Calculations on Si4Sn3Ge (P1) with GFN1-xTB (tight binding) yield a max. Γ phonon freq. (computed cell) of 500.9 cm^-1 and a mixing enthalpy with respect to C2/c SiGe and C2/c SiSn of -89.23 meV atom⁻¹. With vdW-DF-cx, we obtain for Ba2Sn3O8 (C2/m) (+1.5% biaxial strain in the (001) plane) a volume per atom of 16.4 Å³/atom. Calculations on BaAlBO3F2 (P63/m) with r²SCAN (remark: doubtful) yield a lattice thermal conductivity κ⊥ (normal to c) at 300 K of 3.012 W m-1 K-1. With LAK, we obtain for CaV2O6 (C2/m) (-0.5% uniaxial strain along [001]) a theoretical energy gap of 3.32 eV. With r²SCAN, we obtain for W2Ti3C5 (P-6m2) a volume per atom of 10.6 Å³/atom. Calculations on Ti3NbC2N2 (Pmm2) with HSE yield a theoretical energy gap of 0.00 eV. Calculations on MgPbS2 (P63mc) with rVV10 yield a theoretical Eg^dir of 2.082 eV. With HSE03, we obtain for HfZrCr4 (F-43m) a volume per atom of 14.6 Å³/atom. With r²SCAN, we obtain for cubic perovskite SrFeO3 (Pm-3m) (+4.5% uniaxial strain along [001], other dimensions held) an average nearest-neighbour interatomic distance of 2.090 angstrom, a minimum first-shell coordination distance d_min of Fe of 1.914 angstrom and a maximum first-shell Fe–neighbour separation r_max of 2.000 angstrom. With GGA-PBEsol, we obtain for ZrNiSi4 (R-3m) a c33 of 295.2 GPa, a c44 of 97.66 GPa, a polycrystalline Poisson's ratio ν (Hill average) of 0.273, a polycrystalline longitudinal elastic wave velocity vl of 7.171 km/s, a shear sound speed (polycrystalline) of 4.007 km/s and a Debye temperature from elastic constants of 533.5 K. Calculations on Sc4PdNi2Cu (R-3m) (+1% biaxial strain in the (10-10) plane) with r²SCAN yield a lattice parameter c of 22.46 angstrom, a density of 5.812 g/cc, an average nearest-neighbour interatomic distance of 2.753 angstrom, a minimum first-shell coordination distance d_min of Cu of 2.753 angstrom, a maximum first-shell Cu–neighbour separation r_max of 2.783 angstrom and a (10-10) out-of-plane strain of -0.901 %. Calculations on AuGeAs (R3m) with PET-OMat-S (machine-learned potential) yield a K0 of 50 GPa. With SevenNet-l3i5 (machine-learned potential), we obtain for Ag4SiGeTe6 (Cm) a modulus of rigidity (Hill average) of 9.67 GPa, a Young's modulus (Voigt–Reuss–Hill average) of 26.64 GPa, a max. Γ phonon freq. (computed cell) of 355.1 cm^-1, a mixing enthalpy with respect to Imm2 Ag2GeTe3 and Imm2 Ag2SiTe3 of -6.286 meV atom⁻¹, a polycrystalline Poisson's ratio ν (Hill average) of 0.377 and a polycrystalline longitudinal elastic wave velocity vl of 2.947 km/s. Calculations on HfPdAl2 (P4/mmm) with HSE yield a theoretical energy gap of 0.00 eV. With GGA-PBEsol, we obtain for Bi2In2S5O (P1) (-0.75% biaxial strain in the (010) plane) a volume per atom of 22.8 Å³/atom. With GGA-PBEsol, we obtain for WRu3Si2 (P4/mmm) an in-plane ρ0 × λ (⊥ c) of 8.522 10⁻¹⁶ Ω m², a ρ × λ parallel to the c axis of 26.49 10⁻¹⁶ Ω m², a polycrystalline Poisson's ratio ν (Hill average) of 0.297, a polycrystalline longitudinal elastic wave velocity vl of 6.498 km/s, a shear sound speed (polycrystalline) of 3.491 km/s and a Debye temperature from elastic constants of 493.6 K.